hybrid DFT (HSE06) run on ZB gallium arsenide, point defect Au_Ga, charge 0, spin 1, about C3v symmetry, nucleus: Ga with 4 As at 2.43 to 2.45 Å, 4.12 Å from the atom with the most spin, mean of 3 alike (remark: the ground state is unsure; sensitive to the k-mesh; rough, as it's sensitive to the k-mesh; the isotropic part lacks core polarization) finished: smallest-magnitude principal value of the ⁶⁹Ga hyperfine tensor = -18.1 MHz, intermediate-magnitude principal value of the ⁶⁹Ga hyperfine tensor = -18.1 MHz, ⁶⁹Ga principal hyperfine coupling constant (largest in magnitude) = -19.1 MHz
hybrid DFT (HSE06) run on β-Ga2O3 (C2/m), Be on Ga's site next to Ge on Ga's site, charge +1, spin 1/2, on the Ga site with 4 O at a mean 1.84 Å and the Ga site with 4 O at a mean 1.84 Å, about C1 symmetry, nucleus: Ga with 6 O at 1.91 to 2.09 Å, 2.09 Å from the atom with the most spin (remark: the isotropic part lacks core polarization) finished: smallest-magnitude principal value of the ⁶⁹Ga hyperfine tensor = -50.4 MHz, intermediate-magnitude principal value of the ⁶⁹Ga hyperfine tensor = -50.9 MHz, ⁶⁹Ga principal hyperfine coupling constant (largest in magnitude) = -53.4 MHz
hybrid DFT (HSE06) run on wurtzite gallium nitride (P6_3mc), (Mg_Ga + Ca_Ga) complex, charge -1, spin 1/2, about Cs symmetry, nucleus: Ga with 4 N at 1.90 to 1.97 Å, 3.43 Å from the atom with the most spin, mean of 2 alike (remark: the isotropic part lacks core polarization) finished: smallest-magnitude principal value of the ⁶⁹Ga hyperfine tensor = -2.22 MHz, intermediate-magnitude principal value of the ⁶⁹Ga hyperfine tensor = -3.30 MHz, ⁶⁹Ga principal hyperfine coupling constant (largest in magnitude) = -3.75 MHz
hybrid DFT (HSE06) run on InGaZnO4 (P2/m), Li on Zn's site next to interstitial F, Ga and Zn ordered in rows, charge -1, spin 1/2, about C1 symmetry, nucleus: Ga with 4 O at 1.82 to 1.87 Å, 1.82 Å from the atom with the most spin (remark: the isotropic part lacks core polarization) finished: smallest-magnitude principal value of the ⁶⁹Ga hyperfine tensor = -85.2 MHz, intermediate-magnitude principal value of the ⁶⁹Ga hyperfine tensor = -89.3 MHz, ⁶⁹Ga principal hyperfine coupling constant (largest in magnitude) = -90.8 MHz
hybrid DFT (HSE06) run on zinc-blende GaP (F-43m), Mg on Ga's site next to interstitial H, charge -1, spin 1/2, about Cs symmetry, nucleus: Ga with 4 P at 2.32 to 2.37 Å, 7.76 Å from the atom with the most spin (remark: this charge is never the stable one; the isotropic part lacks core polarization) finished: smallest-magnitude principal value of the ⁶⁹Ga hyperfine tensor = 124 MHz, intermediate-magnitude principal value of the ⁶⁹Ga hyperfine tensor = 124 MHz, ⁶⁹Ga principal hyperfine coupling constant (largest in magnitude) = 136 MHz